rMS-RPBEl run on trigonal BaSi2 (space group P-3m1), -0.8% uniaxial strain along [11-20] finished: electronic density of states near the Fermi level (within about 0.2 eV) = 0.271 states/eV per atom, Fermi velocity averaged over the Fermi surface = 5.626 10⁵ m/s, strain energy = 0.486 meV per atom, applied uniaxial stress (σ > 0 for tension) = -0.762 GPa
optB86b-vdW run on LaInSb2Te6 (space group Imm2) (remark: doubtful) finished: electronic density of states near the Fermi level (within about 0.2 eV) = 0.380 states/eV per atom
r²SCAN run on Ag3AsSe4 (space group P-43m), (111) biaxial strain, ε = -2.4% finished: electronic density of states near the Fermi level (within about 0.2 eV) = 0.357 states/eV per atom, strain energy = 6.031 meV per atom, direction-averaged in-plane stress σip (positive for tension) = -1.493 GPa
optB88-vdW run on Pd3Al2 (space group I4/mmm) finished: electronic density of states near the Fermi level (within about 0.2 eV) = 0.317 states/eV per atom
LDA run on In4BAs4Sb (space group R3m) finished: electronic density of states near the Fermi level (within about 0.2 eV) = 0.085 states/eV per atom
BLYP run on LaRuCoAs2 (space group I-4m2) finished: electronic density of states near the Fermi level (within about 0.2 eV) = 0.657 states/eV per atom
r²SCAN run on LaPdInGa2 (space group I-4m2) finished: electronic density of states near the Fermi level (within about 0.2 eV) = 0.402 states/eV per atom
r2SCAN+rVV10 run on HfPtPdZn (space group I-4m2) finished: electronic density of states near the Fermi level (within about 0.2 eV) = 0.270 states/eV per atom, Fermi velocity averaged over the Fermi surface = 2.996 10⁵ m/s
LDA run on Ta2W7 (space group P-3m1) finished: electronic density of states near the Fermi level (within about 0.2 eV) = 0.360 states/eV per atom
r²SCAN run on FePtNi (space group I4mm), (110) biaxial strain, ε = +1.6% finished: electronic density of states near the Fermi level (within about 0.2 eV) = 0.696 states/eV per atom, Fermi velocity averaged over the Fermi surface = 4.622 10⁵ m/s, spin polarization P close to the Fermi level = -54.46 %, maximum spin magnetic moment on a single atom = 3.220 μ_B, strain energy = 4.549 meV per atom, direction-averaged in-plane stress σip (positive for tension) = 3.350 GPa
GGA-PBEsol run on ZrGaSi (space group P-6m2) finished: electronic density of states near the Fermi level (within about 0.2 eV) = 0.615 states/eV per atom, Fermi velocity averaged over the Fermi surface = 5.849 10⁵ m/s, free-carrier plasma energy averaged over all directions = 6.290 eV, basal-plane Drude plasma energy ħω_p = 5.960 eV, Drude plasma frequency for light polarized along c = 6.902 eV, orientationally averaged ρλ figure of merit = 8.361 10⁻¹⁶ Ω m²
MS-PBEl run on Ti3S2Se3Te (space group P3m1), [11-20], [1-100] shear strain component = +3.6% finished: electronic density of states near the Fermi level (within about 0.2 eV) = 0.289 states/eV per atom
r²SCAN run on ZrNiSb (space group P6_3mc) finished: electronic density of states near the Fermi level (within about 0.2 eV) = 0.435 states/eV per atom, free-carrier plasma energy averaged over all directions = 2.830 eV, basal-plane Drude plasma energy ħω_p = 1.800 eV, Drude plasma frequency for light polarized along c = 4.188 eV, orientationally averaged ρλ figure of merit = 24.39 10⁻¹⁶ Ω m², (ρλ)_ab = 59.21 10⁻¹⁶ Ω m²
HISS run on beta-WB, +1.2% [010] uniaxial strain finished: electronic density of states near the Fermi level (within about 0.2 eV) = 0.312 states/eV per atom, Fermi velocity averaged over the Fermi surface = 8.025 10⁵ m/s, strain energy = 2.125 meV per atom, applied uniaxial stress (σ > 0 for tension) = 5.096 GPa
HISS+SOC run on Ta2ZrWC3 (space group R3m), on the lattice of Ta2NbWC3 finished: electronic density of states near the Fermi level (within about 0.2 eV) = 0.240 states/eV per atom
r2SCAN+rVV10 run on NbRu5 (space group Cmmm), same cell size and shape as NbNi5 finished: electronic density of states near the Fermi level (within about 0.2 eV) = 0.755 states/eV per atom
HSE06 run on ZrVCSi (space group P-3m1) finished: electronic density of states near the Fermi level (within about 0.2 eV) = 0.310 states/eV per atom
BEEF-vdW run on Ti3Au (space group P4/mmm), -1% biaxial strain in the (001) plane finished: electronic density of states near the Fermi level (within about 0.2 eV) = 1.061 states/eV per atom, Fermi velocity averaged over the Fermi surface = 1.976 10⁵ m/s, strain energy = 1.026 meV per atom, direction-averaged in-plane stress σip (positive for tension) = -0.736 GPa
GGA-PBEsol run on Ca2PtP (space group Amm2) finished: electronic density of states near the Fermi level (within about 0.2 eV) = 0.587 states/eV per atom, Fermi velocity averaged over the Fermi surface = 2.958 10⁵ m/s, GH = 29.52 GPa, aggregate Young's modulus Y (VRH) = 76.56 GPa, free-carrier plasma energy averaged over all directions = 2.785 eV, orientationally averaged ρλ figure of merit = 24.47 10⁻¹⁶ Ω m²
HSE06 run on NbCo3Al2 (space group P4/mmm), at p = 5 GPa finished: electronic density of states near the Fermi level (within about 0.2 eV) = 0.306 states/eV per atom
HSE06 run on Nb5Fe (space group P4/mmm), (001) biaxial strain, ε = +0.8% finished: electronic density of states near the Fermi level (within about 0.2 eV) = 0.848 states/eV per atom, spin polarization P close to the Fermi level = 3.27 %, maximum spin magnetic moment on a single atom = 2.878 μ_B, strain energy = 1.504 meV per atom, direction-averaged in-plane stress σip (positive for tension) = 1.755 GPa
LAK run on Hf3Si2 (space group P4/mbm), -3% biaxial strain parallel to (110), zero out-of-plane strain finished: electronic density of states near the Fermi level (within about 0.2 eV) = 0.586 states/eV per atom
GGA-PBEsol run on LaAuAl3 (space group I4mm) finished: electronic density of states near the Fermi level (within about 0.2 eV) = 0.253 states/eV per atom, free-carrier plasma energy averaged over all directions = 4.085 eV, basal-plane Drude plasma energy ħω_p = 4.178 eV, Drude plasma frequency for light polarized along c = 3.892 eV, orientationally averaged ρλ figure of merit = 22.05 10⁻¹⁶ Ω m², (ρλ)_ab = 21.62 10⁻¹⁶ Ω m²
HISS run on fluorite-type LaH2 (space group Fm-3m), +1% biaxial strain in the (110) plane finished: electronic density of states near the Fermi level (within about 0.2 eV) = 0.244 states/eV per atom, Fermi velocity averaged over the Fermi surface = 6.616 10⁵ m/s, strain energy = 1.384 meV per atom, direction-averaged in-plane stress σip (positive for tension) = 1.467 GPa